Relaxed structures from a DFT study of Li at the coincidence interface of Cu(111) with Ru(0001)

They can include metastable forms and reference structures, such as a clean host or a free molecule. Learned potentials proposed many of the starting structures, and made any amorphous part.

A periodic cell (Cu107Li), relaxed in r2SCAN:
108
Lattice="10.727 0 0 0 10.727 0 0 0 10.727" pbc="T T T"
Cu 3.589 0 0
Cu 10.711 -0.001 0
Cu 1.787 1.784 0
Cu 5.358 1.793 0
Cu 8.945 1.794 0
Cu 0.005 3.581 0
Cu 3.57 3.58 0
Cu 7.151 3.561 0
Cu 1.788 5.363 0
Cu 5.367 5.363 0
Cu 8.935 5.364 0
Cu 0.005 7.145 0
Cu 3.57 7.146 0
Cu 7.151 7.167 0
Cu 1.787 8.942 0
Cu 5.357 8.933 0
Cu 8.945 8.932 0
Li 7.153 10.725 0.003
Cu 1.787 0 1.784
Cu 5.357 0 1.794
Cu 8.945 -0.001 1.795
Cu 3.575 1.788 1.787
Cu 7.151 1.794 1.795
Cu 10.726 1.788 1.788
Cu 1.787 3.574 1.788
Cu 5.363 3.575 1.788
Cu 8.939 3.576 1.788
Cu -0.001 5.363 1.788
Cu 3.576 5.363 1.788
Cu 7.151 5.364 1.784
Cu 1.788 7.151 1.788
Cu 5.363 7.151 1.788
Cu 8.939 7.151 1.788
Cu -0.001 8.938 1.788
Cu 3.575 8.939 1.787
Cu 7.151 8.932 1.795
Cu 0.005 0 3.582
Cu 3.57 0 3.581
Cu 7.151 0 3.561
Cu 1.787 1.788 3.575
Cu 5.363 1.788 3.575
Cu 8.939 1.788 3.575
Cu 0 3.576 3.576
Cu 3.575 3.575 3.576
Cu 7.151 3.581 3.582
Cu 1.788 5.363 3.576
Cu 5.362 5.363 3.575
Cu 8.94 5.363 3.575
Cu 7.151 7.145 3.582
Cu 0 7.151 3.576
Cu 3.575 7.151 3.576
Cu 1.788 8.939 3.575
Cu 5.363 8.939 3.575
Cu 8.939 8.938 3.575
Cu 1.788 0 5.364
Cu 5.367 0 5.363
Cu 8.935 0 5.363
Cu 3.576 1.788 5.364
Cu 7.151 1.784 5.363
Cu 10.726 1.788 5.363
Cu 1.787 3.575 5.364
Cu 5.363 3.575 5.364
Cu 8.94 3.575 5.363
Cu 0 5.363 5.363
Cu 3.575 5.363 5.364
Cu 7.151 5.363 5.364
Cu 1.788 7.151 5.364
Cu 5.362 7.152 5.364
Cu 8.939 7.151 5.363
Cu 3.576 8.939 5.364
Cu 7.151 8.942 5.363
Cu 10.726 8.938 5.363
Cu 0.005 0 7.145
Cu 3.57 0 7.146
Cu 7.151 3.581 7.146
Cu 7.151 7.146 7.146
Cu 7.151 0 7.166
Cu 1.788 1.788 7.152
Cu 5.363 1.788 7.152
Cu 8.939 1.788 7.151
Cu 0 3.576 7.151
Cu 3.575 3.575 7.151
Cu 1.788 5.363 7.151
Cu 5.363 5.363 7.152
Cu 8.939 5.363 7.152
Cu 0 7.151 7.151
Cu 3.575 7.151 7.151
Cu 1.788 8.939 7.152
Cu 5.363 8.939 7.152
Cu 8.939 8.939 7.151
Cu 1.787 0 8.943
Cu 5.357 0 8.934
Cu 8.945 0 8.933
Cu 3.575 1.788 8.94
Cu 7.152 1.793 8.934
Cu 10.726 1.788 8.939
Cu 1.787 3.575 8.939
Cu 5.363 3.575 8.939
Cu 8.939 3.575 8.939
Cu 3.575 5.363 8.939
Cu 7.151 5.363 8.943
Cu 10.726 5.363 8.939
Cu 1.787 7.151 8.939
Cu 5.363 7.152 8.939
Cu 8.939 7.152 8.939
Cu -0.001 8.939 8.939
Cu 3.576 8.939 8.939
Cu 7.151 8.933 8.933

A periodic cell (Cu108Li), relaxed in r2SCAN:
109
Lattice="10.727 0 0 0 10.727 0 0 0 10.727" pbc="T T T"
Cu 0.051 0.029 0.051
Cu 3.52 0.03 0.053
Li 1.796 1.366 1.781
Cu 7.149 1.8 1.787
Cu 3.828 1.892 1.789
Cu 10.481 1.889 1.787
Cu 1.787 3.639 1.787
Cu 8.874 3.647 1.786
Cu 5.428 3.651 1.787
Cu 3.583 5.384 1.787
Cu 7.15 5.392 1.786
Cu 10.716 5.383 1.787
Cu 5.401 7.127 1.786
Cu 8.897 7.126 1.786
Cu 1.786 7.18 1.786
Cu 3.7 8.842 1.786
Cu 10.595 8.839 1.785
Cu 7.151 8.937 1.787
Cu 1.781 10.113 1.788
Cu 5.383 10.719 1.787
Cu 8.918 10.719 1.786
Cu 0.051 0.028 3.522
Cu 3.522 0.029 3.521
Cu 7.15 0 3.58
Cu 5.398 1.795 3.614
Cu 8.903 1.796 3.611
Cu 3.585 3.595 3.586
Cu 7.151 3.593 3.596
Cu 10.715 3.594 3.586
Cu 1.786 5.384 3.583
Cu 5.373 5.375 3.593
Cu 8.928 5.374 3.593
Cu 3.595 7.136 3.596
Cu 10.704 7.135 3.596
Cu 7.15 7.161 3.591
Cu 5.372 8.946 3.59
Cu 8.927 8.946 3.591
Cu 1.786 8.841 3.704
Cu 1.786 1.888 3.822
Cu 5.355 0.001 5.355
Cu 8.945 0.001 5.355
Cu 3.611 1.796 5.397
Cu 7.15 1.787 5.38
Cu 10.689 1.795 5.398
Cu 1.787 3.648 5.425
Cu 5.374 3.588 5.374
Cu 8.926 3.589 5.373
Cu 3.593 5.374 5.373
Cu 7.149 5.379 5.375
Cu 10.708 5.374 5.374
Cu 1.786 7.127 5.402
Cu 5.372 7.165 5.372
Cu 8.928 7.165 5.373
Cu 3.591 8.947 5.373
Cu 10.708 8.947 5.373
Cu 7.15 8.953 5.369
Cu 1.787 10.718 5.382
Cu 3.579 0 7.149
Cu 7.149 0.001 7.15
Cu 10.72 0 7.15
Cu 1.786 1.8 7.15
Cu 5.379 1.787 7.15
Cu 8.92 1.787 7.149
Cu 3.596 3.593 7.15
Cu 10.704 3.593 7.15
Cu 1.786 5.391 7.149
Cu 5.374 5.379 7.15
Cu 5.369 8.953 7.15
Cu 7.15 3.585 7.15
Cu 8.925 5.378 7.15
Cu 3.591 7.161 7.15
Cu 7.15 7.17 7.15
Cu 10.709 7.162 7.15
Cu 1.787 8.937 7.15
Cu 8.931 8.953 7.15
Cu 5.355 0.001 8.945
Cu 8.944 0.001 8.944
Cu 3.611 1.796 8.902
Cu 7.15 1.787 8.92
Cu 10.687 1.795 8.901
Cu 1.786 3.649 8.872
Cu 5.373 3.589 8.926
Cu 8.926 3.588 8.927
Cu 3.592 5.374 8.927
Cu 7.15 5.378 8.925
Cu 10.707 5.374 8.926
Cu 1.787 7.126 8.898
Cu 5.372 7.165 8.928
Cu 8.927 7.165 8.927
Cu 3.59 8.947 8.927
Cu 10.709 8.947 8.928
Cu 7.149 8.953 8.931
Cu 1.786 10.719 8.918
Cu 1.783 1.891 10.473
Cu 1.787 8.841 10.598
Cu 7.15 0 10.72
Cu 5.398 1.795 10.688
Cu 8.903 1.796 10.69
Cu 3.584 3.592 10.715
Cu 7.15 3.592 10.704
Cu 10.715 3.595 10.715
Cu 1.787 5.383 10.717
Cu 5.373 5.374 10.707
Cu 8.927 5.374 10.707
Cu 3.595 7.135 10.704
Cu 10.704 7.134 10.703
Cu 7.149 7.162 10.709
Cu 5.371 8.947 10.709
Cu 8.927 8.946 10.709

A periodic cell (Cu90LiRu48), relaxed in r2SCAN with the first 25 atoms held:
139
Lattice="8.8487 2.1895 0 -6.3205 6.5684 0 0 0 23.3596" pbc="T T T"
Ru 1.865 1.82 19.224
Ru -0.64 2.51 19.224
Ru 6.286 2.876 19.211
Ru 3.736 3.631 19.201
Ru 1.248 4.398 19.211
Ru -1.245 5.075 19.206
Ru 5.706 5.415 19.201
Ru -3.764 5.81 19.211
Ru 3.176 6.228 19.201
Ru -6.305 6.564 19.224
Ru 0.625 6.946 19.206
Ru -1.931 7.631 19.206
Cu 0.414 1.442 21.442
Cu 3.009 1.428 21.478
Cu 5.542 1.465 21.459
Cu 1.751 3.516 21.503
Cu -0.872 3.696 21.478
Cu 6.797 3.752 21.503
Cu 0.398 5.747 21.459
Cu -4.779 5.815 21.503
Cu -2.171 5.871 21.459
Cu 1.633 7.959 21.478
Cu 4.341 3.645 21.597
Cu -3.459 3.742 21.597
Cu 2.886 5.696 21.597
Cu 1.68 0.742 0.178
Cu -2.123 2.928 0.223
Cu 0.391 2.902 0.178
Cu 2.96 2.907 0.224
Cu 5.52 2.9 0.236
Cu 8.014 2.895 0.179
Cu -3.398 5.148 0.235
Cu -0.88 5.107 0.193
Cu 1.641 5.06 0.236
Cu -2.095 7.308 0.193
Cu 0.418 7.26 0.193
Cu 2.928 7.272 0.223
Cu 4.205 5.099 0.282
Cu -0.855 2.174 2.263
Cu 1.669 2.192 2.264
Cu 4.214 2.19 2.278
Cu 6.753 2.17 2.271
Cu -2.125 4.378 2.278
Cu 0.39 4.365 2.272
Cu 2.932 4.371 2.298
Cu 5.475 4.368 2.298
Cu -5.896 6.567 2.264
Cu -3.376 6.587 2.271
Cu -0.851 6.564 2.263
Cu 1.678 6.554 2.279
Cu 4.207 6.572 2.299
Cu 0.412 1.462 4.336
Cu 2.939 1.472 4.335
Cu 5.475 1.459 4.329
Cu -0.858 3.641 4.339
Cu 6.739 3.637 4.342
Cu 1.666 3.652 4.343
Cu -4.633 5.849 4.342
Cu -2.114 5.842 4.329
Cu 0.412 5.836 4.331
Cu 1.693 8.027 4.334
Cu -3.377 3.647 4.351
Cu 4.203 3.651 4.351
Cu 2.944 5.841 4.351
Cu 1.679 0.75 6.404
Cu -2.116 2.9 6.404
Cu 0.405 2.926 6.416
Cu 2.926 2.938 6.407
Cu 5.464 2.919 6.402
Cu 8.008 2.919 6.415
Cu -3.366 5.11 6.402
Cu -0.851 5.108 6.387
Cu 1.678 5.124 6.403
Cu 4.207 5.114 6.417
Cu -2.117 7.308 6.381
Cu 0.43 7.309 6.377
Cu 2.968 7.313 6.407
Cu 4.156 2.198 8.444
Cu -3.375 6.563 8.444
Cu -0.844 6.584 8.402
Cu 1.721 6.617 8.443
Cu -0.851 2.182 8.499
Cu 1.659 2.217 8.497
Cu 6.72 2.202 8.456
Cu -2.095 4.345 8.451
Cu 0.421 4.415 8.466
Cu 2.939 4.414 8.484
Cu 5.454 4.366 8.484
Cu -5.884 6.588 8.497
Cu 4.247 6.572 8.49
Cu 5.341 1.482 10.44
Cu 0.49 5.992 10.446
Cu 2.865 1.358 10.525
Cu -0.707 3.663 10.534
Li -2.029 5.734 10.465
Cu 1.603 8.157 10.541
Cu 0.417 1.46 10.595
Cu -3.32 3.597 10.568
Cu 4.128 3.629 10.575
Cu 1.715 3.724 10.561
Cu 6.685 3.69 10.561
Cu -4.633 5.779 10.551
Cu 2.975 5.912 10.579
Ru 3.403 2.184 12.821
Ru 0.823 2.878 12.812
Ru 7.818 3.244 12.813
Ru -1.722 3.628 12.819
Ru 5.294 3.998 12.828
Ru 2.74 4.689 12.831
Ru 0.185 5.402 12.826
Ru 4.615 6.561 12.819
Ru -4.842 6.93 12.807
Ru 2.117 7.235 12.823
Ru -0.376 7.991 12.827
Ru -2.34 6.215 12.856
Ru 1.896 1.806 14.936
Ru -0.639 2.527 14.941
Ru 6.319 2.896 14.936
Ru 1.265 4.352 14.942
Ru -1.271 5.077 14.92
Ru -3.798 5.812 14.939
Ru 0.636 6.901 14.918
Ru -1.893 7.646 14.919
Ru 2.531 8.728 14.939
Ru 3.792 3.632 14.958
Ru 5.677 5.447 14.954
Ru 3.163 6.173 14.962
Ru 3.365 2.166 17.099
Ru 0.835 2.902 17.097
Ru 7.789 3.256 17.097
Ru -1.688 3.626 17.098
Ru 5.259 3.983 17.116
Ru 2.729 4.729 17.116
Ru 0.201 5.458 17.077
Ru -2.313 6.183 17.078
Ru 4.64 6.548 17.116
Ru -4.844 6.914 17.099
Ru 2.101 7.279 17.097
Ru -0.427 7.999 17.077

A periodic cell (Cu90LiRu48), relaxed in r2SCAN with the first 25 atoms held:
139
Lattice="8.8487 2.1895 0 -6.3205 6.5684 0 0 0 23.3596" pbc="T T T"
Ru 1.865 1.82 19.224
Ru -0.64 2.51 19.224
Ru 6.286 2.876 19.211
Ru 3.736 3.631 19.201
Ru 1.248 4.398 19.211
Ru -1.245 5.075 19.206
Ru 5.706 5.415 19.201
Ru -3.764 5.81 19.211
Ru 3.176 6.228 19.201
Ru -6.305 6.564 19.224
Ru 0.625 6.946 19.206
Ru -1.931 7.631 19.206
Cu 0.414 1.442 21.442
Cu 3.009 1.428 21.478
Cu 5.542 1.465 21.459
Cu 1.751 3.516 21.503
Cu -0.872 3.696 21.478
Cu 6.797 3.752 21.503
Cu 0.398 5.747 21.459
Cu -4.779 5.815 21.503
Cu -2.171 5.871 21.459
Cu 1.633 7.959 21.478
Cu 4.341 3.645 21.597
Cu -3.459 3.742 21.597
Cu 2.886 5.696 21.597
Cu 1.697 0.72 0.178
Cu -2.106 2.907 0.224
Cu 0.408 2.88 0.179
Cu 2.977 2.885 0.223
Cu 5.538 2.879 0.232
Cu 8.032 2.874 0.177
Cu 1.658 5.037 0.236
Cu -3.379 5.127 0.238
Cu -0.862 5.086 0.194
Cu 0.436 7.239 0.192
Cu -2.078 7.286 0.192
Cu 2.946 7.251 0.224
Cu 4.222 5.078 0.281
Cu -0.821 2.132 2.264
Cu 1.703 2.149 2.264
Cu 6.785 2.13 2.268
Cu 4.248 2.15 2.275
Cu -2.091 4.337 2.279
Cu 0.424 4.322 2.272
Cu 2.965 4.329 2.297
Cu 5.509 4.327 2.297
Cu -5.862 6.525 2.264
Cu -3.342 6.547 2.273
Cu -0.817 6.523 2.262
Cu 1.712 6.512 2.276
Cu 4.24 6.531 2.299
Cu 0.465 1.398 4.34
Cu 2.992 1.413 4.335
Cu 5.524 1.399 4.326
Cu -0.808 3.577 4.337
Cu 1.715 3.587 4.341
Cu 4.251 3.592 4.348
Cu 6.789 3.578 4.342
Cu -4.583 5.788 4.342
Cu -2.064 5.781 4.33
Cu 0.461 5.775 4.327
Cu 2.993 5.781 4.349
Cu 1.74 7.966 4.332
Cu -3.327 3.586 4.352
Cu 1.76 0.668 6.408
Cu -2.05 2.822 6.411
Cu 0.469 2.837 6.417
Cu 5.527 2.845 6.393
Cu 8.075 2.837 6.413
Cu 2.992 2.859 6.409
Cu -3.3 5.03 6.405
Cu -0.785 5.022 6.383
Cu 1.74 5.035 6.392
Cu 4.27 5.038 6.418
Cu -2.047 7.228 6.385
Cu 0.49 7.228 6.375
Cu 3.032 7.236 6.399
Cu 4.242 2.111 8.439
Cu 6.795 2.102 8.444
Cu -0.749 6.474 8.405
Cu 1.798 6.512 8.419
Cu -0.777 2.065 8.511
Cu 1.747 2.112 8.501
Cu -2.016 4.243 8.454
Cu 0.504 4.294 8.461
Cu 3.014 4.32 8.487
Cu 5.527 4.278 8.484
Cu -5.788 6.492 8.484
Cu -3.271 6.462 8.464
Cu 4.31 6.485 8.489
Cu 0.608 5.84 10.437
Cu -0.89 7.889 10.425
Cu 2.973 1.25 10.539
Cu -0.643 3.534 10.549
Cu -1.901 5.624 10.472
Li 1.718 8.066 10.53
Cu 0.496 1.379 10.591
Cu -3.245 3.52 10.584
Cu 4.223 3.509 10.567
Cu 1.818 3.598 10.563
Cu 6.72 3.553 10.558
Cu -4.501 5.707 10.562
Cu 3.078 5.826 10.572
Ru -1.028 1.071 12.821
Ru 3.38 2.197 12.825
Ru 0.813 2.888 12.812
Ru -1.72 3.645 12.827
Ru 5.293 4.009 12.829
Ru 2.727 4.694 12.824
Ru 0.175 5.433 12.831
Ru -2.356 6.232 12.83
Ru 4.605 6.553 12.822
Ru -4.859 6.927 12.803
Ru 2.109 7.236 12.838
Ru -0.386 8.023 12.836
Ru 1.888 1.811 14.939
Ru -0.647 2.538 14.947
Ru 6.314 2.905 14.939
Ru 1.254 4.36 14.931
Ru -1.284 5.092 14.924
Ru -3.803 5.82 14.94
Ru 0.625 6.913 14.918
Ru -1.904 7.655 14.922
Ru 2.524 8.739 14.94
Ru 3.786 3.641 14.952
Ru 5.674 5.454 14.961
Ru 3.156 6.184 14.953
Ru 3.361 2.171 17.096
Ru 0.832 2.907 17.096
Ru 7.785 3.26 17.101
Ru -1.691 3.631 17.099
Ru 5.255 3.987 17.117
Ru 2.725 4.733 17.113
Ru 0.198 5.462 17.076
Ru -2.318 6.188 17.077
Ru 4.635 6.551 17.116
Ru -4.847 6.916 17.098
Ru 2.097 7.283 17.099
Ru -0.431 8.004 17.079

A periodic cell (Cu90LiRu48), relaxed in r2SCAN with the first 25 atoms held:
139
Lattice="8.8487 2.1895 0 -6.3205 6.5684 0 0 0 23.3596" pbc="T T T"
Ru 1.865 1.82 19.224
Ru -0.64 2.51 19.224
Ru 6.286 2.876 19.211
Ru 3.736 3.631 19.201
Ru 1.248 4.398 19.211
Ru -1.245 5.075 19.206
Ru 5.706 5.415 19.201
Ru -3.764 5.81 19.211
Ru 3.176 6.228 19.201
Ru -6.305 6.564 19.224
Ru 0.625 6.946 19.206
Ru -1.931 7.631 19.206
Cu 0.414 1.442 21.442
Cu 3.009 1.428 21.478
Cu 5.542 1.465 21.459
Cu 1.751 3.516 21.503
Cu -0.872 3.696 21.478
Cu 6.797 3.752 21.503
Cu 0.398 5.747 21.459
Cu -4.779 5.815 21.503
Cu -2.171 5.871 21.459
Cu 1.633 7.959 21.478
Cu 4.341 3.645 21.597
Cu -3.459 3.742 21.597
Cu 2.886 5.696 21.597
Cu 1.687 0.746 0.177
Cu -2.115 2.932 0.223
Cu 0.399 2.906 0.179
Cu 2.967 2.911 0.224
Cu 5.529 2.904 0.235
Cu 8.023 2.9 0.178
Cu -0.872 5.112 0.192
Cu 1.649 5.065 0.237
Cu -3.39 5.152 0.234
Cu -2.087 7.312 0.192
Cu 0.426 7.264 0.193
Cu 2.935 7.277 0.224
Cu 4.212 5.103 0.281
Cu -0.839 2.183 2.265
Cu 1.684 2.201 2.264
Cu 4.229 2.199 2.275
Cu 6.769 2.18 2.269
Cu -2.11 4.387 2.276
Cu 0.405 4.373 2.273
Cu 2.947 4.38 2.299
Cu 5.49 4.377 2.296
Cu -5.881 6.576 2.263
Cu -3.361 6.596 2.269
Cu -0.836 6.572 2.262
Cu 1.693 6.563 2.279
Cu 4.222 6.58 2.297
Cu 0.438 1.475 4.339
Cu 2.961 1.485 4.333
Cu 5.5 1.473 4.324
Cu -3.355 3.658 4.349
Cu -0.836 3.653 4.338
Cu 1.687 3.666 4.345
Cu 4.225 3.661 4.347
Cu 6.76 3.652 4.34
Cu 0.434 5.85 4.33
Cu -4.611 5.862 4.34
Cu -2.092 5.854 4.326
Cu 1.715 8.041 4.334
Cu 2.966 5.855 4.351
Cu 1.715 0.763 6.41
Cu -2.087 2.921 6.411
Cu 0.434 2.942 6.418
Cu 5.494 2.937 6.4
Cu 8.036 2.941 6.405
Cu 2.952 2.956 6.406
Cu -3.338 5.125 6.396
Cu -0.821 5.124 6.384
Cu 1.706 5.144 6.405
Cu 4.235 5.125 6.409
Cu -2.081 7.328 6.37
Cu 0.46 7.327 6.381
Cu 2.996 7.331 6.405
Cu 4.19 2.23 8.436
Cu -3.321 6.579 8.436
Cu -0.795 6.606 8.396
Cu -0.817 2.207 8.503
Cu 1.696 2.222 8.501
Cu 6.757 2.231 8.452
Cu -2.065 4.37 8.451
Cu 0.465 4.43 8.463
Cu 2.969 4.436 8.486
Cu 5.484 4.392 8.487
Cu -5.85 6.612 8.487
Cu 1.766 6.647 8.457
Cu 4.273 6.586 8.476
Cu 5.374 1.507 10.434
Cu -1.951 5.795 10.431
Cu 2.908 1.358 10.519
Cu -0.674 3.711 10.543
Cu 0.541 6.009 10.462
Cu 1.641 8.183 10.538
Cu 0.435 1.494 10.596
Cu -3.262 3.649 10.578
Cu 1.755 3.711 10.561
Cu 4.167 3.672 10.57
Cu 6.707 3.706 10.56
Li -4.57 5.799 10.572
Cu 3.019 5.94 10.584
Ru 1.474 0.368 12.823
Ru 3.395 2.185 12.822
Ru 0.825 2.879 12.81
Ru 7.824 3.236 12.808
Ru -1.72 3.623 12.824
Ru 5.298 3.996 12.829
Ru 2.741 4.691 12.827
Ru 0.184 5.401 12.834
Ru -2.351 6.207 12.831
Ru 4.608 6.545 12.841
Ru 2.116 7.232 12.816
Ru -0.378 7.989 12.835
Ru 1.895 1.801 14.936
Ru -0.64 2.525 14.937
Ru 6.319 2.893 14.933
Ru 1.263 4.351 14.938
Ru -1.277 5.079 14.921
Ru -3.799 5.81 14.938
Ru 0.632 6.898 14.927
Ru -1.897 7.644 14.916
Ru 2.527 8.724 14.943
Ru 3.789 3.631 14.955
Ru 5.676 5.444 14.96
Ru 3.159 6.174 14.965
Ru 3.364 2.164 17.096
Ru 0.834 2.901 17.096
Ru 7.787 3.256 17.098
Ru -1.688 3.625 17.096
Ru 5.258 3.981 17.116
Ru 2.728 4.728 17.116
Ru 0.2 5.455 17.076
Ru -2.315 6.183 17.077
Ru 4.638 6.547 17.119
Ru -4.845 6.911 17.1
Ru 2.099 7.278 17.098
Ru -0.429 7.998 17.077

A periodic cell (Cu90LiRu48), relaxed in r2SCAN with the first 25 atoms held:
139
Lattice="8.8487 2.1895 0 -6.3205 6.5684 0 0 0 23.3596" pbc="T T T"
Ru 1.865 1.82 19.224
Ru -0.64 2.51 19.224
Ru 6.286 2.876 19.211
Ru 3.736 3.631 19.201
Ru 1.248 4.398 19.211
Ru -1.245 5.075 19.206
Ru 5.706 5.415 19.201
Ru -3.764 5.81 19.211
Ru 3.176 6.228 19.201
Ru -6.305 6.564 19.224
Ru 0.625 6.946 19.206
Ru -1.931 7.631 19.206
Cu 0.414 1.442 21.442
Cu 3.009 1.428 21.478
Cu 5.542 1.465 21.459
Cu 1.751 3.516 21.503
Cu -0.872 3.696 21.478
Cu 6.797 3.752 21.503
Cu 0.398 5.747 21.459
Cu -4.779 5.815 21.503
Cu -2.171 5.871 21.459
Cu 1.633 7.959 21.478
Cu 4.341 3.645 21.597
Cu -3.459 3.742 21.597
Cu 2.886 5.696 21.597
Cu 1.677 0.749 0.177
Cu -2.126 2.934 0.223
Cu 0.389 2.908 0.178
Cu 2.958 2.914 0.224
Cu 5.518 2.906 0.236
Cu 8.012 2.902 0.179
Cu -0.883 5.114 0.191
Cu 1.639 5.066 0.236
Cu -3.4 5.154 0.232
Cu -2.098 7.315 0.192
Cu 0.416 7.267 0.193
Cu 2.925 7.279 0.222
Cu 4.202 5.105 0.281
Cu -0.86 2.186 2.264
Cu 1.664 2.205 2.263
Cu 4.209 2.203 2.276
Cu 6.748 2.183 2.27
Cu -2.13 4.39 2.276
Cu 0.385 4.377 2.272
Cu 2.927 4.383 2.298
Cu 5.471 4.38 2.298
Cu -5.901 6.579 2.264
Cu -3.381 6.599 2.268
Cu -0.855 6.575 2.259
Cu 1.674 6.567 2.276
Cu 4.202 6.584 2.296
Cu 0.407 1.479 4.339
Cu 2.93 1.49 4.332
Cu 5.468 1.474 4.324
Cu -3.384 3.663 4.348
Cu -0.865 3.657 4.337
Cu 1.659 3.67 4.342
Cu 4.196 3.667 4.348
Cu 6.733 3.655 4.344
Cu -4.641 5.867 4.339
Cu -2.121 5.859 4.324
Cu 0.408 5.855 4.325
Cu 2.938 5.86 4.349
Cu 1.683 8.047 4.332
Cu 1.673 0.77 6.412
Cu -2.125 2.924 6.407
Cu 0.395 2.948 6.417
Cu 5.456 2.934 6.394
Cu 8 2.945 6.418
Cu 2.915 2.962 6.405
Cu -3.376 5.131 6.393
Cu -0.852 5.134 6.372
Cu 1.673 5.148 6.402
Cu 4.199 5.134 6.412
Cu -2.129 7.331 6.377
Cu 0.419 7.332 6.38
Cu 2.952 7.341 6.398
Cu 4.143 2.231 8.437
Cu -2.098 4.378 8.429
Cu -3.385 6.572 8.45
Cu -0.854 6.617 8.394
Cu 1.704 6.647 8.448
Cu -0.868 2.22 8.513
Cu 1.65 2.242 8.496
Cu 6.713 2.236 8.461
Cu 0.424 4.442 8.458
Cu 2.937 4.446 8.49
Cu 5.442 4.387 8.475
Cu -5.896 6.617 8.499
Cu 4.216 6.596 8.464
Cu 5.331 1.534 10.444
Cu -2.04 5.808 10.421
Cu 2.857 1.368 10.523
Cu -0.709 3.734 10.541
Cu 0.442 6.035 10.455
Cu 1.605 8.186 10.545
Cu 0.399 1.507 10.595
Li -3.328 3.643 10.57
Cu 1.714 3.739 10.559
Cu 4.121 3.661 10.576
Cu 6.67 3.734 10.569
Cu -4.642 5.798 10.55
Cu 2.933 5.94 10.578
Ru 3.407 2.182 12.826
Ru 0.829 2.877 12.814
Ru 7.817 3.244 12.809
Ru -1.711 3.615 12.835
Ru 5.296 3.992 12.833
Ru 2.753 4.69 12.82
Ru 0.194 5.393 12.832
Ru -2.339 6.196 12.834
Ru 4.61 6.557 12.838
Ru -4.845 6.93 12.812
Ru 2.117 7.235 12.82
Ru -0.374 7.99 12.835
Ru 1.899 1.803 14.939
Ru -0.637 2.525 14.942
Ru 6.322 2.891 14.939
Ru 1.267 4.35 14.943
Ru -1.273 5.081 14.919
Ru -3.793 5.812 14.938
Ru 0.64 6.898 14.923
Ru -1.893 7.644 14.919
Ru 2.532 8.727 14.94
Ru 3.791 3.629 14.961
Ru 5.68 5.442 14.952
Ru 3.166 6.17 14.96
Ru 3.366 2.164 17.1
Ru 0.837 2.901 17.098
Ru 7.789 3.256 17.096
Ru -1.686 3.626 17.097
Ru 5.26 3.983 17.116
Ru 2.73 4.729 17.115
Ru 0.202 5.456 17.076
Ru -2.313 6.182 17.077
Ru 4.642 6.547 17.116
Ru -4.843 6.912 17.1
Ru 2.102 7.279 17.099
Ru -0.427 7.996 17.078
